La2Zn3Ag5 (space group C2) by SOGGA → density of states N(E) averaged over approximately EF ± 0.4 eV 0.622 states/eV per atom
HfS2Cl2 (space group #12), two-dimensional structure, 1 layer by rev-vdW-DF2 → formation energy -1.51 eV atom⁻¹
alpha-cristobalite GeO2 (space group P41212), Br substituting for O, 1 in 16 by DD-r²SCANH → computed highest occupied to lowest unoccupied eigenvalue gap 3.606 eV, M_tot per cell 1 μ_B, highest spin magnetic moment among all atomic sites 0.173 μ_B
Sc4AsTeSe3 (space group #8) by HSE06 → computed band gap Eg 0.00 eV